DFT results

## interstitial H near the interface of HfO2/SiO2 on Si(001) (model 2), 0.6 Å into the Si from interface 4, the lower (001) face of Si against SiO2, bonded to 1 O at charge +1, bonded to 1 Hf + 1 Si at charge -1
r2SCAN results
remark: one site in one model; one charge is only metastable; its depth differs with its charge; the same calculation in HSE06 missed its lab check
defect level (+1/0) above E_V of silicon: 1.36 eV
defect level (0/-1) above E_V of silicon: -0.05 eV

## SiO2 on Si(001), model 3, Si dangling bond (backed by three Si, a centre of the Pb family) with added OH near the interface, in the silicon, 0.9 Å away from interface 1
r2SCAN results
remark: one site in one model; one charge is only metastable; a lower structure may be missing; the passivant also bonds to other atoms; includes a wider rearrangement of the stack; its rebonding leaves an atom further out short of a bond; its depth differs with its charge; the same calculation in HSE06 missed its lab check
defect level (+1/0) above E_V of silicon: -1.57 eV

## regular Si-Si bond with added H and Cl near the interface of Si4O5N2 on Si(001), in the silicon, 1.0 Å away from interface 1
HISS results
remark: one site in one model; one charge is only metastable; the defect moves or rebonds away from this site; its rebonding leaves an atom further out short of a bond; the same calculation in HSE06 missed its lab check
defect level (0/-1) above E_V of silicon: 2.42 eV

## N vacancy with added O near the Si3N4/Si(001) interface, at a depth of 0.3 Å in amorphous Si3N4 from interface 1
HSE06 results
remark: one site in one model; one charge is only metastable; the defect moves or rebonds away from this site; includes a wider rearrangement of the stack; this method missed its lab check
defect level (0/-1) above E_V of silicon: 2.26 eV